Computed values

* aqueous cleavage of the B-N bond of B(NH2)(OH)-NHB(NH2)2 (a cluster model of boron nitride) by acid hydrolysis with H3O⁺, 3 further explicit waters, etchant at 1 mol/L, associative path: ωB97M-V/C-PCM//B3LYP-D4 (remark: this method missed its lab check) Gibbs free energy of association of the separated reactants into the reactant complex at 25 °C -9.5 kJ mol⁻¹, first transition-state free energy referenced to the reactants at infinite separation (boron–oxygen bond formation, 25 °C) 10.1 kJ mol⁻¹, free energy of intermediate 1 (adduct) at 25 °C with respect to the separated reactants -0.3 kJ mol⁻¹, ΔG(separated reactants → TS2) at 25 °C with 2 H transfers in TS2 4.6 kJ mol⁻¹, ΔG of the second intermediate vs. separated reactants (adduct, 25 °C) -37.2 kJ mol⁻¹, Gibbs free energy of TS3 (3 H transfers) relative to the separated reactants at 25 °C 17.0 kJ mol⁻¹
* Si-O scission by HF with HOAc (aqueous, SiO2 modeled as the cluster Si(OH)F2-OSiH3), 3 further explicit waters, etchant at 1 mol/L, its parts already together, associative path: PBE0-D3(BJ)/SMD//B3LYP-D4 (remark: this method missed its lab check) Gibbs free energy of association of the separated reactants into the reactant complex at 25 °C 14.9 kJ mol⁻¹, first transition-state free energy referenced to the reactants at infinite separation (silicon–fluorine bond formation, 25 °C) 38.4 kJ mol⁻¹, free energy of intermediate 1 (adduct) at 25 °C with respect to the separated reactants 6.6 kJ mol⁻¹, G(TS2) − G(separated reactants) for H transfer at 25 °C 28.5 kJ mol⁻¹, ΔG of the second intermediate vs. separated reactants (adduct, 25 °C) 29.1 kJ mol⁻¹, Gibbs free energy of the product complex relative to the separated reactants at 25 °C 26.2 kJ mol⁻¹
* aqueous cleavage of the Si-C bond of Si(OH)2-CH2 in the ring Si(OH)2CH2(SiH2CH2)2 (a cluster model of SiC or SiCO) by F⁻, 3 further explicit waters, etchant at 1 mol/L, associative path: LC-ωPBE-D3(BJ)/SMD//B3LYP-D4 (remark: this method missed its lab check) Gibbs free energy of association of the separated reactants into the reactant complex at 25 °C 28.9 kJ mol⁻¹, first transition-state free energy referenced to the reactants at infinite separation (silicon–fluorine bond formation, 25 °C) 76.5 kJ mol⁻¹, free energy of the adduct intermediate relative to the isolated reactants at 25 °C 68.2 kJ mol⁻¹, G_rel(TS2) at 25 °C (Si–C bond rupture and H transfer, separated reactants = 0) 166.9 kJ mol⁻¹, Gibbs free energy of the product complex relative to the separated reactants at 25 °C -38.2 kJ mol⁻¹
* SiH(OH)2-NHSiH3 + H3O⁺ acid hydrolysis reaction in water (Si–N cleavage, silicon nitride cluster model), 3 further explicit waters, etchant at 1 mol/L, associative path: ωB97M-V/C-PCM//B3LYP-D4 (remark: this method missed its lab check) Gibbs free energy of association of the separated reactants into the reactant complex at 25 °C 21.7 kJ mol⁻¹, free energy of the adduct intermediate relative to the isolated reactants at 25 °C 14.5 kJ mol⁻¹, Gibbs free energy of TS2 (Si–N bond cleavage with H transfer) relative to the separated reactants at 25 °C 24.7 kJ mol⁻¹, Gibbs free energy of the product complex relative to the separated reactants at 25 °C -42.1 kJ mol⁻¹
* aqueous cleavage of the Si-N bond of Si(NH2)3-NHSiH3 (a cluster model of silicon nitride) by H2O2 (keeping its O-O bond), 3 further explicit waters, etchant at 1 mol/L, associative path: ωB97M-V/SMD//B3LYP-D4 (remark: this method missed its lab check) Gibbs free energy of association of the separated reactants into the reactant complex at 25 °C 17.6 kJ mol⁻¹, first transition-state free energy referenced to the reactants at infinite separation (silicon–oxygen bond formation, 25 °C) 54.5 kJ mol⁻¹, free energy of intermediate 1 (adduct) at 25 °C with respect to the separated reactants -4.6 kJ mol⁻¹, G(TS2) − G(separated reactants) for H transfer at 25 °C 44.1 kJ mol⁻¹, ΔG of the second intermediate vs. separated reactants (adduct, 25 °C) 31.9 kJ mol⁻¹, ΔG(TS3, Si–N cleavage) vs. separated reactants at 25 °C 40.0 kJ mol⁻¹
* hydrolytic cleavage of Si(CH3)2(OH)-OSi(OH)3 (model cluster for low-k SiOCH) at its Si–O bond with the aid of H3PO4 in aqueous medium, 3 further explicit waters, etchant at 1 mol/L, associative path: ωB97M-V/SMD//B3LYP-D4 (remark: this method missed its lab check) Gibbs free energy of association of the separated reactants into the reactant complex at 25 °C 14.8 kJ mol⁻¹, free energy of the adduct intermediate relative to the isolated reactants at 25 °C 100.3 kJ mol⁻¹, Gibbs free energy of the product complex relative to the separated reactants at 25 °C 25.1 kJ mol⁻¹
* Si–Cl cleavage of Si(OH)3-Cl by F⁻ (in water), 3 further explicit waters, etchant at 1 mol/L, associative path: LC-ωPBE-D3(BJ)/SMD//B3LYP-D4 (remark: this method missed its lab check) Gibbs free energy of association of the separated reactants into the reactant complex at 25 °C 9.9 kJ mol⁻¹, first transition-state free energy referenced to the reactants at infinite separation (silicon–fluorine bond formation, 25 °C) 34.6 kJ mol⁻¹, free energy of the adduct intermediate relative to the isolated reactants at 25 °C 4.9 kJ mol⁻¹, ΔG(isolated reactants → transition state 2) for cleavage of the Si–Cl bond at 25 °C 8.8 kJ mol⁻¹, Gibbs free energy of the product complex relative to the separated reactants at 25 °C -61.7 kJ mol⁻¹
* the aqueous cleavage of the Si-Si bond of Si(SiH3)(CH3)(OH)-SiH3 (a cluster model of silicon with carbon) by HF2⁻, 3 further explicit waters, etchant at 1 mol/L, associative path: r2SCAN-D4/SMD//B3LYP-D4 (remark: this method missed its lab check) Gibbs free energy of association of the separated reactants into the reactant complex at 25 °C 13.2 kJ mol⁻¹, first transition-state free energy referenced to the reactants at infinite separation (silicon–fluorine bond formation, 25 °C) 59.0 kJ mol⁻¹, free energy of intermediate 1 (adduct) at 25 °C with respect to the separated reactants 48.4 kJ mol⁻¹, relative Gibbs energy of TS2 (Si-Si cleavage, 25 °C, separated reactants = 0) 66.4 kJ mol⁻¹, relative free energy of the bond-cleaved second intermediate bearing a new group on its center (25 °C, sum of isolated reactants set to zero) 43.3 kJ mol⁻¹, Gibbs free energy of TS3 (3 H transfers) relative to the separated reactants at 25 °C 38.1 kJ mol⁻¹
* hydrolytic cleavage of the silicon–germanium bond of the SiGe model compound Si(GeH3)2F-GeH3 by H2O in an aqueous medium, 3 further explicit waters, in pure water, associative path: LC-ωPBE-D3(BJ)/SMD//B3LYP-D4 (remark: this method missed its lab check) Gibbs free energy of association of the separated reactants into the reactant complex at 25 °C 20.3 kJ mol⁻¹, Gibbs energy change at 25 °C on going from the separated reactants to transition state 1 (Si-O formation accompanied by 2 H transfers) 68.0 kJ mol⁻¹, free energy of intermediate 1 (adduct) at 25 °C with respect to the separated reactants 68.7 kJ mol⁻¹, ΔG(isolated reactants → transition state 2) for cleavage of the Si–Ge bond at 25 °C 97.8 kJ mol⁻¹, relative free energy of the bond-cleaved second intermediate bearing a new group on its center (25 °C, sum of isolated reactants set to zero) 83.9 kJ mol⁻¹, Gibbs free energy of TS3 (2 H transfers) relative to the separated reactants at 25 °C 79.7 kJ mol⁻¹
* the aqueous cleavage of the Zn-O bond of Zn(OH)(H2O)2-OGa(OH)2(H2O) (a cluster model of an oxide of In, Ga, Zn or Sn, such as IGZO or ITO) by H2O2 (keeping its O-O bond), 3 further explicit waters, etchant at 1 mol/L, a path on which the metal first binds the new group: PBE0-D3(BJ)/SMD//B3LYP-D4 (remark: this method missed its lab check; includes the metal's uptake of water; the metal may hold too few waters; forms with a further bridge, which can be much lower, were left out) Gibbs free energy of association of the separated reactants into the reactant complex at 25 °C -7.6 kJ mol⁻¹, Gibbs energy change at 25 °C on going from the separated reactants to transition state 1 (Zn-O formation accompanied by 2 H transfers) 7.1 kJ mol⁻¹, intermediate free energy referenced to the free reactants (bond not yet broken, entering group other than water bonded to the metal, 25 °C) -1.2 kJ mol⁻¹, ΔG(isolated reactants → transition state 2) for cleavage of the Zn–O bond at 25 °C 9.5 kJ mol⁻¹, Gibbs free energy of the product complex relative to the separated reactants at 25 °C 6.2 kJ mol⁻¹
* aqueous Si–N cleavage of the Si(NHSiH3)2F-NHSiH3 cluster model of SiN_x with water as the reactant and H2SO4 as the promoter, 3 further explicit waters, etchant at 1 mol/L, its parts already together, associative path: ωB97M-V/C-PCM//B3LYP-D4 (remark: this method missed its lab check) Gibbs free energy of association of the separated reactants into the reactant complex at 25 °C 32.9 kJ mol⁻¹, free energy of intermediate 1 (adduct) at 25 °C with respect to the separated reactants 7.6 kJ mol⁻¹, G(TS2) − G(separated reactants) for H transfer at 25 °C 19.0 kJ mol⁻¹, ΔG of the second intermediate vs. separated reactants (adduct, 25 °C) 4.4 kJ mol⁻¹, Gibbs energy of the third activated complex (Si-O bond forming) minus the summed Gibbs energies of the individual reactants at 25 °C 33.0 kJ mol⁻¹, Gibbs free energy change for forming the third intermediate (adduct) from the isolated reactants at 25 °C -0.9 kJ mol⁻¹
* the aqueous cleavage of the Si-O bond of SiF3-OAs(OH)2 (a cluster model of arsenic-doped oxide) by acid hydrolysis with H3O⁺, 3 further explicit waters, etchant at 1 mol/L, associative path: PBE0-D3(BJ)/SMD//B3LYP-D4 (remark: this method missed its lab check; probably too high, as the hydronium must stay beside the bond) Gibbs free energy of association of the separated reactants into the reactant complex at 25 °C 30.2 kJ mol⁻¹, first transition-state free energy referenced to the reactants at infinite separation (silicon–oxygen bond formation, 25 °C) 45.8 kJ mol⁻¹, free energy of intermediate 1 (adduct) at 25 °C with respect to the separated reactants 37.6 kJ mol⁻¹, G(TS2) − G(separated reactants) for H transfer at 25 °C 51.7 kJ mol⁻¹, ΔG of the second intermediate vs. separated reactants (adduct, 25 °C) 50.6 kJ mol⁻¹, Gibbs free energy change for forming the third intermediate (adduct) from the isolated reactants at 25 °C 41.9 kJ mol⁻¹
* hydrolytic cleavage of the silicon–oxygen bond of the SiO2 model compound Si(OH)3-OSi(OH)3 by H2O in an aqueous medium, no further explicit waters, etchant at 1 mol/L, associative path: LC-ωPBE-D3(BJ)/SMD//B3LYP-D4 (remark: this method missed its lab check) Gibbs free energy of association of the separated reactants into the reactant complex at 25 °C 5.1 kJ mol⁻¹, first transition-state free energy referenced to the reactants at infinite separation (silicon–oxygen bond formation, 25 °C) 97.8 kJ mol⁻¹, free energy of the adduct intermediate relative to the isolated reactants at 25 °C 93.3 kJ mol⁻¹, Gibbs free energy of TS2 (Si–O bond cleavage with H transfer) relative to the separated reactants at 25 °C 138.6 kJ mol⁻¹, Gibbs free energy of the product complex relative to the separated reactants at 25 °C 28.1 kJ mol⁻¹
* Ge–H bond scission by HF2⁻(aq) in the Ge(GeH3)F2-H cluster model of germanium, 3 further explicit waters, etchant at 1 mol/L, associative path: LC-ωPBE-D3(BJ)/SMD//B3LYP-D4 (remark: this method missed its lab check) Gibbs free energy of association of the separated reactants into the reactant complex at 25 °C 27.0 kJ mol⁻¹, free energy of intermediate 1 (adduct) at 25 °C with respect to the separated reactants 16.5 kJ mol⁻¹, ΔG of the second intermediate vs. separated reactants (adduct, 25 °C) 67.9 kJ mol⁻¹, Gibbs energy of the third transition state relative to the separated reactants (Ge-H breaks and H transfer, 25 °C) 118.8 kJ/mol, Gibbs free energy of the product complex relative to the separated reactants at 25 °C -20.2 kJ mol⁻¹
* OH⁻-induced cleavage in water of the Si-Cl bond of Si(OSiH3)2(OH)-Cl (a model cluster for SiO2 containing Cl residues), 3 further explicit waters, etchant at 1 mol/L, direct path with no adduct: ωB97M-V/C-PCM//B3LYP-D4 (remark: this method missed its lab check) Gibbs free energy of association of the separated reactants into the reactant complex at 25 °C -33.1 kJ mol⁻¹, free energy of activation for Si–O bond formation with Si–Cl bond cleavage and 3 hydrogen transfers at 25 °C, measured from the isolated reactants 9.6 kJ mol⁻¹, Gibbs free energy of the product complex relative to the separated reactants at 25 °C -129.3 kJ mol⁻¹
* Si(OH)3-NHSi(OH)3 + H3O⁺ acid hydrolysis reaction in water (Si–N cleavage, silicon nitride cluster model), 3 further explicit waters, etchant at 1 mol/L, associative path: PBE0-D3(BJ)/SMD//B3LYP-D4 (remark: this method missed its lab check) Gibbs free energy of association of the separated reactants into the reactant complex at 25 °C 14.3 kJ mol⁻¹, first transition-state free energy referenced to the reactants at infinite separation (silicon–oxygen bond formation, 25 °C) 41.7 kJ mol⁻¹, free energy of the adduct intermediate relative to the isolated reactants at 25 °C 26.6 kJ mol⁻¹, Gibbs free energy of TS2 (Si–N bond cleavage with H transfer) relative to the separated reactants at 25 °C 32.5 kJ mol⁻¹, Gibbs free energy of the product complex relative to the separated reactants at 25 °C -41.6 kJ mol⁻¹
* the aqueous cleavage of the Si-N bond of Si(NH2)F2-N(SiH3)2 (a cluster model of silicon nitride) by H3PO4, 3 further explicit waters, etchant at 1 mol/L, associative path: ωB97M-V/SMD//B3LYP-D4 (remark: this method missed its lab check) Gibbs free energy of association of the separated reactants into the reactant complex at 25 °C 32.5 kJ mol⁻¹, ΔG_TS1 referenced to the separate reactants (Si–O bond making and H transfer, T = 25 °C) 37.8 kJ mol⁻¹, free energy of intermediate 1 (adduct) at 25 °C with respect to the separated reactants 28.1 kJ mol⁻¹, ΔG of the second intermediate vs. separated reactants (adduct, 25 °C) -18.4 kJ mol⁻¹, Gibbs energy of the third activated complex (Si-O bond forming) minus the summed Gibbs energies of the individual reactants at 25 °C -14.2 kJ mol⁻¹, Gibbs free energy change for forming the third intermediate (adduct) from the isolated reactants at 25 °C -25.3 kJ mol⁻¹
* wet-etch step in which aqueous HF2⁻ breaks the Ge-Si bond of the SiGe cluster model Ge(SiH3)(OH)2-SiH3, no further explicit waters, etchant at 1 mol/L, associative path: DLPNO-CCSD(T)/CBS//B3LYP-D4 plus ωB97M-V/SMD solvation (remark: this method missed its lab check; with so few waters the separated reactants lie too high, so the etchant seems too reactive) Gibbs free energy of association of the separated reactants into the reactant complex at 25 °C 4.5 kJ mol⁻¹, first transition-state free energy referenced to the reactants at infinite separation (germanium–fluorine bond formation, 25 °C) 53.4 kJ mol⁻¹, free energy of intermediate 1 (adduct) at 25 °C with respect to the separated reactants 33.6 kJ mol⁻¹, ΔG(isolated reactants → transition state 2) for cleavage of the Ge–Si bond at 25 °C 122.6 kJ mol⁻¹, relative free energy of the bond-cleaved second intermediate bearing a new group on its center (25 °C, sum of isolated reactants set to zero) 113.8 kJ mol⁻¹, Gibbs free energy of TS3 (2 H transfers) relative to the separated reactants at 25 °C 114.6 kJ mol⁻¹
* H2O2-mediated oxidation of the silicon model compound Si(SiH3)2(OH)–H at the Si–H bond in aqueous solution, 3 further explicit waters, etchant at 1 mol/L, multistep oxidation: ωB97M-V/SMD//B3LYP-D4 (remark: this method missed its lab check) Gibbs free energy of association of the separated reactants into the reactant complex at 25 °C 23.3 kJ mol⁻¹, Gibbs energy change at 25 °C on going from the separated reactants to transition state 1 (Si-O formation accompanied by 3 H transfers) 84.9 kJ mol⁻¹, free energy of the adduct intermediate relative to the isolated reactants at 25 °C 30.6 kJ mol⁻¹, Gibbs free energy of the product complex relative to the separated reactants at 25 °C -419.1 kJ mol⁻¹
* aqueous-phase oxidation of InCl2(H2O)-NH2 (a model cluster for InN) with H2O2 at the In-N bond, 3 further explicit waters, etchant at 1 mol/L, multistep oxidation: r2SCAN-D4/SMD//B3LYP-D4 (remark: this method missed its lab check; includes the metal's uptake of water; the metal may hold too few waters) Gibbs free energy of association of the separated reactants into the reactant complex at 25 °C -4.3 kJ mol⁻¹, intermediate free energy referenced to the free reactants (bond not yet broken, entering group other than water bonded to the metal, 25 °C) -21.0 kJ mol⁻¹, Gibbs energy of the second transition state relative to the separated reactants (In-O forms, N-O forms, In-N breaks and O-O breaks, 25 °C) 80.0 kJ/mol, Gibbs free energy of the product complex relative to the separated reactants at 25 °C -94.5 kJ mol⁻¹
* Cl⁻-induced scission of the Al–O bond of Al(OH)2(H2O)-OSi(OH)3 (a model cluster for Al silicate) in water, 3 further explicit waters, etchant at 1 mol/L, a path on which the metal first binds the new group: ωB97M-V/C-PCM//B3LYP-D4 (remark: this method missed its lab check; includes the metal's uptake of water; the metal may hold too few waters; forms with a further bridge, which can be much lower, were left out) Gibbs free energy of association of the separated reactants into the reactant complex at 25 °C -21.9 kJ mol⁻¹, ΔG_TS1 referenced to the separate reactants (Al–Cl bond making and H transfer, T = 25 °C) 22.8 kJ mol⁻¹, intermediate free energy referenced to the free reactants (bond not yet broken, entering group other than water bonded to the metal, 25 °C) 9.9 kJ mol⁻¹, ΔG(isolated reactants → transition state 2) for cleavage of the Al–O bond at 25 °C 29.8 kJ mol⁻¹, Gibbs free energy of the product complex relative to the separated reactants at 25 °C 8.5 kJ mol⁻¹
* Si–Si bond cleavage in the SiGe cluster model SiH2(OH)-Si(SiH3)2GeH3 by OH⁻ in aqueous solution, 3 further explicit waters, etchant at 1 mol/L, associative path: ωB97M-V/C-PCM//B3LYP-D4 (remark: this method missed its lab check) Gibbs free energy of association of the separated reactants into the reactant complex at 25 °C -13.1 kJ mol⁻¹, first transition-state free energy referenced to the reactants at infinite separation (silicon–oxygen bond formation, 25 °C) 36.1 kJ mol⁻¹, free energy of intermediate 1 (adduct) at 25 °C with respect to the separated reactants -3.9 kJ mol⁻¹, relative Gibbs energy of TS2 (Si-Si cleavage, 25 °C, separated reactants = 0) -4.0 kJ mol⁻¹, relative free energy of the bond-cleaved second intermediate bearing a new group on its center (25 °C, sum of isolated reactants set to zero) -55.8 kJ mol⁻¹, G(TS3, H transfer) − G(isolated reactants) at 25 °C -24.5 kJ mol⁻¹
* F⁻ attack on a Si(OH)3-OSiH3 cluster representing SiO2 with Si–O bond rupture in aqueous medium, no further explicit waters, etchant at 1 mol/L, associative path: ωB97M-V/C-PCM//B3LYP-D4 (remark: this method missed its lab check; with so few waters the separated reactants lie too high, so the etchant seems too reactive) Gibbs free energy of association of the separated reactants into the reactant complex at 25 °C -39.7 kJ mol⁻¹, first transition-state free energy referenced to the reactants at infinite separation (silicon–fluorine bond formation, 25 °C) -24.2 kJ mol⁻¹, free energy of the adduct intermediate relative to the isolated reactants at 25 °C -48.8 kJ mol⁻¹, ΔG(isolated reactants → transition state 2) for cleavage of the Si–O bond at 25 °C -8.1 kJ mol⁻¹, Gibbs free energy of the product complex relative to the separated reactants at 25 °C -26.2 kJ mol⁻¹
* aqueous cleavage of the Si-H bond of Si(OSiH3)(SiH3)2-H (a cluster model of silicon's native oxide) by water, 3 further explicit waters, in pure water, associative path: PBE0-D3(BJ)/SMD//B3LYP-D4 (remark: this method missed its lab check) Gibbs free energy of association of the separated reactants into the reactant complex at 25 °C 22.0 kJ mol⁻¹, free energy of the adduct intermediate relative to the isolated reactants at 25 °C 88.5 kJ mol⁻¹, ΔG‡ of TS2 (Si–H scission with H transfer, 25 °C) measured from the separated reactants 82.6 kJ mol⁻¹, Gibbs free energy of the product complex relative to the separated reactants at 25 °C -54.3 kJ mol⁻¹